Calculated properties

## monoclinic gallium oxide, substitutional silicon on the oxygen site, Wyckoff position 4i, 3-fold coordinated by Ga at 1.87 Å on average, Δμi = 0 for all elements (elemental references)
hybrid DFT (HSE06) results
remark: a lower state may be missing; not checked against measurements
defect formation energy ΔHD,q (q = +4, EF = EV): -5.99 eV
defect formation energy ΔHD,q (q = +2, EF = EV): 0.45 eV
defect formation energy ΔHD,q (q = 0, EF = EV): 7.14 eV

## the reaction SiH2I* → SiH2* + I* on Co/Si-terminated CoSi2(110)
rev-vdW-DF2 results
remark: not checked against measurements
surface reaction energy ΔE, each adsorbate in its own cell: -0.30 eV

## monoclinic ZrO2 (space group P21/c), Cu on Zr's site, charge -1
DFT (r2SCAN) results
remark: such values missed their lab check, which had only other elements; the ground state's spin is unsure
initial-state ΔEB(Zr 3d) w.r.t. perfect crystal (one atom at r = 4.1 Å from defect center, higher-valued of 2 site types at this r): -0.34 eV

## Mo(110) covered by a half-monolayer O adlayer in threefold hollows, (2×1) periodicity, one impact of a neutral 50 eV Ar atom, incident normal to the surface, aimed at a point 0.1 Å from the highest Mo atom, on a line 1.77 Å from O 1.1 Å above the top and 1.78 Å from O 1.1 Å above the top, slab at 0 K, depths below the host's highest atom, with negative values above it
r2SCAN molecular dynamics results
remark: one trajectory, not a mean
kinetic energy of the substrate at t = 116 fs: 9.51 eV
kinetic energy of the substrate at t = 447.6 fs: 7.37 eV

## α-cristobalite SiO2(101) surface with 4.9 single silanol groups/nm², reaction B-O-H* + Ti(OMe)4 → B-O-Ti(OMe)3* + MeOH (next cycle's ligand exchange; following O-H* + BCl3 → O-BCl2* + HCl and then O-BCl2* + H2O → O-BCl(OH)* + HCl and then O-BCl(OH)* + H2O → O-B(OH)2* + HCl; the grafted B is bonded to one O of the surface), cell area 1.63 nm²
r2SCAN+rVV10 results
d(Ti–O) of the new bond in the product: 1.83 Å

## t-hafnium oxide, substitutional rhodium on the hafnium site, optimal growth conditions for doping, Rh at -0.32 eV and Hf at -8.7 eV on a chemical-potential scale where the pure elements are 0
r2SCAN with HSE06 band edges results
remark: not checked against measurements
defect formation energy ΔHD,q (q = -2, EF = EV): 7.95 eV
defect formation energy ΔHD,q (q = -3, EF = EV): 11.52 eV
ΔHf (EF = E_VBM + Eg/2): 1.41 eV

## amorphous Si3N4 with 4.3 NH2 and 4.3 NH per nm², etch step (*N)SiF3 + HF(g) → *NH + SiF4(g) (HF breaking the last Si-N back bond; once the site has reacted with 2 HF), at the Si that starts bonded to F at 1.58, F at 1.58, F at 1.58 and N at 1.67 Å, whose 1.67 Å bond breaks, 1.16 nm² cell
HSE06-D3(BJ)//r2SCAN+rVV10 results
remark: r2SCAN+rVV10 missed its lab check on barriers; a higher saddle may lie on the way; its edge-sharing tetrahedra may be unusually reactive; one patch of a glass that a learned potential made; one site of one small amorphous model; the surface is metastable, as it has a lower form
E_act (adsorbed reactants → TS): 1.42 eV
E(TS) − E(separated reactants): 0.65 eV
reverse activation energy relative to the adsorbed products: 1.00 eV

## metal-ferroelectric-metal stack of (001)-oriented P4mm PbZr0.5Ti0.5O3 and Cr(001) electrodes at zero bias, 16 cation planes thick, ending in (Zr,Ti)O2 below and PbO above, ordered alloy, bcc Cr strained to fit the film, abrupt single-domain model, at the top electrode
PBEsol with a finer k-mesh on r2SCAN+rVV10 geometries results
remark: the same calculation in r2SCAN+rVV10 missed its lab check; sensitive to spin; a band edge may be pinned at the Fermi level; carriers spilled into the film in r2SCAN+rVV10, so barriers and fields reflect a pinned band edge, not the interface; electrons in the film probably pin an interface's barrier; includes any change in the interface's bonding
electron barrier with polarization pointing away from the electrode minus that with it pointing toward the electrode: -0.05 eV

## gas-phase oxidative insertion of Rh(Me-amd)(CO)2 into H2S to form RhH(Me-amd)(SH)(CO)2, Me-amd: N,N'-dimethylacetamidinate
ωB97X-D3(BJ) results
remark: a species has a lower, rearranged form
Hirshfeld charge on Rh in the product: 0.36 e

## clean niobium (110) surface, ordered monolayer of the carboxylic acid C19H38O2 (R-COOH → RCOO* + ½ H2, R = octadecyl), molecular coverage 4.34 nm⁻², 1 per periodic cell
rev-vdW-DF2 results
remark: this kind of calculation missed its lab check; such changes were mostly too negative; a carboxylate has bent over, and binds through its carbon too
change in work function after coating (Δφ): -1.24 eV

## C (space group Fd-3m), Co on C's site, charge -2, 3 unpaired electrons, no free-carrier scattering, 1e20 defects/cm³
HSE06 (partly with r2SCAN force constants) + T-matrix and Boltzmann transport results
remark: the same calculation in r2SCAN missed its lab check on dopants that give free carriers; leaves out scattering by the defect's spin or reorientation; from a small supercell, whose images affect the defect strongly
average phonon-defect scattering rate at 4 THz due to force-constant changes only: 0.20 ns⁻¹
average phonon-defect scattering rate at 6 THz due to force-constant changes only: 1.1 ns⁻¹
average phonon-defect scattering rate at 8 THz due to force-constant changes only: 3.8 ns⁻¹
average phonon-defect scattering rate at 12 THz due to force-constant changes only: 34 ns⁻¹
average phonon-defect scattering rate at 16 THz due to force-constant changes only: 210 ns⁻¹
average phonon-defect scattering rate at 24 THz due to force-constant changes only: 110 ns⁻¹

## F-terminated Si(100)-(2×1) (one F per dimer atom), one impact of a neutral 25 eV Xe atom, incident along the surface normal, on a trajectory passing 1.31 Å from the Si atom 2.5 Å below the top and 0.63 Å from the Si atom 3.9 Å below the top, substrate at 0 K
r2SCAN molecular dynamics results
remark: not checked against measurements; a longer run might end differently; one trajectory, not a mean
relaxed depth of the remaining Xe relative to the host's highest atom, positive below: 2.4 Å
distance from the Xe that stays to the nearest Si atom (after relaxing): 2.67 Å
broken-bond count in the slab among the atoms that remain, after relaxation: 5
number of new bonds in the slab between the atoms that remain, after relaxing: 8

## amorphous InGaZnO4 surface model (OH coverage = 6.9 nm⁻²), band of the rock of CH3 bonded to C (mixed with the rock of CH2 bonded to C and O; the 3rd highest in wavenumber of 3 such; 4 modes per cell) at the reacting site after the step O-H* + Si(OEt)4 → O-Si(OEt)3* + EtOH, 1.2 nm² surface cell
DFT-PBEsol results
remark: not checked against measurements; one small patch, and a learned potential made the glass; the product may have lower forms
integrated IR absorption intensity per cell, polarised along the surface normal: 7.6 km/mol

## Nb in place of one W atom 1.5 Å below the W(100) surface
RPBE on rescaled rev-vdW-DF2 geometries results
remark: the same calculation in rev-vdW-DF2 missed its lab check on pure metals
ΔE_sub (Nb from Nb(s), W to W(s)): -0.19 eV
impurity segregation energy, E(this site) − E(same site type 4.6 Å deep): -0.01 eV

## clean Ge(100)-p(2×2) buckled-dimer surface after addition of 12.5 Br atoms per nm², recoil ejection of GeBr2 from the surface, T = 0 K, supercell area 1.28 nm², one trajectory following a 3.29 eV outward normal recoil of the whole GeBr2 species, with its Ge atom 1.57 Å deeper than the topmost atom and 2 Ge–Ge bonds to the surface
r2SCAN molecular dynamics results
magnetic moment summed over the atomic spheres of the GeBr2 at 410.79 fs: 0.02 μ_B
magnetic moment summed over the atomic spheres of the GeBr2 at 500.79 fs: 0.00 μ_B
magnetic moment summed over the atomic spheres of the GeBr2 at 590.79 fs: 0.00 μ_B
magnetic moment summed over the atomic spheres of the GeBr2 at 686.79 fs: 0.00 μ_B

## CH3C(ads) → CH3(ads) + C(ads) on Rh(100)
harmonic transition-state theory on RPBE//rev-vdW-DF2 results
decadic logarithm of the forward rate coefficient in s⁻¹ at 200 °C: 0.5
decadic logarithm of the forward rate coefficient in s⁻¹ at 300 °C: 2.7
decadic logarithm of the forward rate coefficient in s⁻¹ at 400 °C: 4.2
log10(k_rev/s⁻¹) at 300 °C, per site at unit coverages: 4.9

## near-interfacial H_i defect in an a-HfO2/a-SiO2 stack, 1.8 Å from interface 1 in a-HfO2, bonded to 1 O for q = +1 and to 2 Hf for q = -1
DFT (r2SCAN) results
remark: one site in one model; a metastable level in HSE06; the H stays a proton, with its electrons on the stack's own atoms; not converged with the cell's size; its depth differs with its charge; the same calculation in HSE06 missed its lab check
+1/0 trap level above the valence band edge of amorphous HfO2: 4.02 eV

## 4H-silicon carbide, hydrogen-magnesium pair (H(i)–Mg(Si)), at the k site of Si, total magnetic moment 1 μ_B for q = 0 and 0 μ_B for q = -1
DD-r2SCAN + one-dimensional multiphonon theory with HSE06 coupling results
remark: from an extrapolated curve; near or past the s-wave limit, so it only shows fast capture; such values missed their lab check badly, and real capture can be far faster
direct multiphonon hole capture cross-section at 300 K, charge state -1: 1.5e-14 cm²

## pristine Ir(111), band of the C-C stretch of CH bonded to two C and Co (mixed with the bend of CH bonded to two C and Co; the higher in wavenumber of 2 such; 2 modes per cell) at the reacting site after the step CoCp(CO)2 → Co(C5H5)(CO)* + CO*, 1.0 nm² surface cell
r2SCAN+rVV10 results
remark: such values missed their lab check in r2SCAN+rVV10; the product may have lower forms
intensity-weighted band center in the harmonic approximation: 1372 cm⁻¹
vibrational wavenumber in the harmonic approximation with hydrogen exchanged for deuterium: 1338 cm⁻¹

## reaction Ru(dmpd)2(g) + 7/9 O3(g) → Ru(s) + 11/6 Hdmpd(g) + 7/6 CO2(g), Hdmpd: 2,4-dimethyl-1,3-pentadiene, dmpd: 2,4-dimethylpentadienyl
ωB97M(2) with measured sublimation enthalpies results
remark: the same calculation in ωB97M-V missed its lab check
reaction enthalpy at 298 K: -6.75 eV

## copper (Cu) (space group Fm-3m, No. 225), adsorbed atomic B on the (111) surface, bulk-terminated stepped (332) surface, B-type close-packed step with a triangular microfacet, 11.7 Å terraces, B at the step, one per 7.6 Å of step length, coordinated to 1 Cu at the step foot, 2 at the step edge and 2 on the terrace
DFT-PBEsol results
height h above the ideal (unrelaxed) step edge: -0.64 Å
signed horizontal distance from the ideal, unrelaxed step edge (downhill positive): 1.75 Å
nearest B–Cu separation: 1.96 Å

## Ni2Al3 intermetallic (space group P-3m1, No. 164), gold diffusing by the vacancy mechanism, occupying the Ni lattice site, associated with a missing Ni atom
RPBE on r2SCAN geometries results
remark: not checked against measurements; the whole cell distorts, so it may depend on the cell's size; an upper bound; activation energies built on it missed their lab check
diffusion barrier along [001]: 2.54 eV
upper bound on the 3D migration barrier: 2.66 eV
highest saddle-point energy for solute jumps, relative to the most stable solute–vacancy pair: 2.20 eV

## a shorted capacitor of polar (Pca21) Hf0.5Zr0.5O2 (001) between Ni(001) electrodes, 6 cation planes thick, ordered alloy, fcc Ni strained to fit the film, abrupt single-domain model, polarization counted from cubic fluorite, at the interface that the polarization points toward
r2SCAN+rVV10 results
remark: not checked against measurements
d(outermost film cations–first electrode plane): 2.28 Å
rumpling of the electrode's first atomic plane: 0.48 Å
Q_Bader/A of the electrode's nearer half: -1.26 e/nm²
mean magnetic moment in the electrode's first plane: 0.63 μB
average net Bader charge of the outermost O in the film: -1.26 e
maximum protrusion of film oxygen beyond the film's outermost cations: 0.56 Å

## one Ni adatom on strained Al(111) (εxx = εyy = +1.5%)
transition-state theory on RPBE with r2SCAN+rVV10's prefactor results
remark: not checked against measurements
hop frequency per pathway in the easiest direction at 25 °C: 1.2e+11 s⁻¹

## layered hexagonal (held flat) GaN with Gd on 33.3% of the cation sites, clamped to the wurtzite phase's (0001) plane at 0% biaxial strain, one quasi-random Ga32Gd16N48 cell
DFT-PBEsol results
remark: not checked against measurements
cell length a: 3.405 Å
unit-cell edge c: 5.296 Å

## Be atom occupying an Ta site in amorphous Ir45Ta55, averaged over the different sites
PBEsol on r2SCAN geometries results
remark: the same calculation in r2SCAN missed its lab check; a learned potential made the glass; only 2 sites gave a value; sites were chosen for an easy hop of the host's atom
difference in vacancy-mediated diffusion activation energy from Ta self-diffusion, taken as barrier difference less vacancy binding energy: 0.82 eV

## Si_Al with added H near the a-Al2O3/a-InGaZnO4 interface, 0.9 Å into the a-Al2O3 from interface 1
HISS results
remark: one site in one model; the passivant doesn't stay bonded at the defect; not checked against measurements
Eb(H) at constant q = +1 (vs. free H atom, Eb > 0 means bound): -0.33 eV
E_bind of H (isolated-atom reference, positive = stable against loss of the atom), EF at the amorphous InGaZnO4 VBM: 6.09 eV
binding energy of H relative to a free H atom (positive if bound), Fermi level at midgap of amorphous InGaZnO4: 4.32 eV
binding energy Eb referenced to an isolated H atom, positive for a bound state, for the Fermi level at the conduction band minimum of amorphous InGaZnO4: 2.54 eV

## ordered Mg0.75Cd0.25Te (space group P-43m, No. 215), substitutional bismuth on the magnesium site, chemically ordered alloy
r2SCAN+rVV10 results
N_unpaired (q = +1): 0.0
N_unpaired (q = 0): 1
N_unpaired (q = -1): 0.0
Bi site-projected magnetic moment inside the PAW augmentation sphere, defect charge 0: 0.47 μ_B

## In-Ga-Zn oxide (amorphous, 1:1:4 metal atomic ratio), O atom (bonded to 2 In and 2 Zn; 2.88 Å from the defect) at an O vacancy holding one H (charge +1; as H on metal; the missing O was bonded to 2 In and 2 Zn; nearest metals In at 1.9 Å, Zn at 2.0 Å, Zn at 2.2 Å, In at 3.0 Å and Ga at 3.0 Å)
LAK on r2SCAN geometries results
remark: such values missed their lab check; a learned potential made the glass
C_Q (e²qQ/h) of ¹⁷O: 1.97 MHz

## amorphous In-Zn mixed oxide with a molar In-to-Zn ratio of 5:1, O atom (of a hydroxyl; neighbours In at 2.17 Å (which has 5 O), In at 2.25 Å (6 O), In at 2.28 Å (6 O); H at 0.995 Å; 0.99 Å from the defect) at interstitial H (charge -1; as a hydroxyl; nearest metals In at 2.6 Å, In at 2.6 Å, In at 2.7 Å, Zn at 2.9 Å and In at 2.9 Å)
HSE06 on r2SCAN geometries results
remark: such values missed their lab check; a learned potential made the glass; it may ionize in a larger cell; metals trap two of the electrons, and in HSE06 such forms are almost never as stable as charge +1; includes a lasting rearrangement of the glass
C_Q (e²qQ/h) of ¹⁷O: -4.87 MHz
asymmetry parameter η of the electric field gradient tensor: 0.74

## diffusion of subsurface N toward the Co/Si-terminated CoSi(100) surface, 1.3 × 10¹⁴ N atoms/cm², migration from the most favorable site 2.15–4.3 Å deep to the most favorable one no deeper than 2.15 Å
r2SCAN+rVV10 + harmonic transition-state theory on rescaled rev-vdW-DF2 geometries and vibrations results
remark: not checked against measurements; the slab may have a lower magnetic state; a lower route may have been missed
rate constant at 200 °C expressed as log₁₀(k/s⁻¹): 1.3
rate constant at 300 °C expressed as log₁₀(k/s⁻¹): 3.4
rate constant at 400 °C expressed as log₁₀(k/s⁻¹): 4.9

## Ga-site vacancy with H added, near the interface of pseudomorphic Al0.25Ga0.75N on GaN(0001), 4.2 Å into the Al0.25Ga0.75N from interface 1, the Ga face, (0001), of GaN against Al0.25Ga0.75N
DFT (r2SCAN) results
remark: one site in one model; a broken-symmetry spin state; the same calculation in HSE06 missed its lab check
trap energy ET − EV for the +1/0 transition, with respect to the GaN valence band: 0.06 eV